We ran r²SCAN on a neutral Sc vacancy (V(Sc)) (site 3 of 3) in tetragonal Sc-Cu-Zn compound Sc5CuZn4 (space group P4/mmm, no. 123) (40-atom cell, from the pure elements) and found that its formation energy E_f is 2.1 eV.
When a neutral C vacancy (V(C)) (site 3 of 4) in tetragonal hafnium titanium carbide (Hf5TiC6) (space group P4/mmm, no. 123) (48-atom cell, from the pure elements) is calculated with r²SCAN, the formation energy E_f is 1.1 eV.
When a neutral Ba interstitial (Ba(i)) in cubic BaSrCaFeO6 (space group F-43m, no. 216) (30-atom cell, from the pure elements) is calculated with r²SCAN, the formation energy E_f is -0.2 eV.
When a neutral N interstitial (N(i)) in tetragonal Sc-Ru-Ni compound Sc5RuNi2 (space group I4/mcm, no. 140) (32-atom cell, from the pure elements) is calculated with PBEsol, the formation energy E_f is -2.4 eV.
When a neutral Pd vacancy in Ti4PdS8 (space group F-43m) (52-atom cell, from the pure elements) is calculated with r2SCAN+SOC, the formation energy E_f is 0.1 eV.
When a neutral Na vacancy (V(Na)) in cubic potassium sodium iron fluoride (K2NaFeF6) (space group Fm-3m, no. 225) (40-atom cell, from the pure elements) is calculated with WC (remark: doubtful: it includes the strain energy of another functional's geometry), the formation energy E_f is 4.4 eV.
When a neutral Ba-on-Ca antisite in Ba2SrCa (space group P4mm) (32-atom cell, from the pure elements) is calculated with r²SCAN, the formation energy E_f is 0.1 eV.
When a neutral N vacancy in NbCrN (space group P4/nmm) (24-atom cell, from the pure elements) is calculated with HSE06 (remark: doubtful: it includes the strain energy of another functional's geometry), the formation energy E_f is 2.8 eV.